Simulation summary

| Compound | Symmetry | Method | Calculated E_g [eV] |
|---|---|---|---|
| iridium tin telluride (IrSnTe) | #14 | HSE06 hybrid DFT | 0.4 |
| yttrium scandium nitride (YScN₂) | #12 | GGA-PBEsol | 0.0 |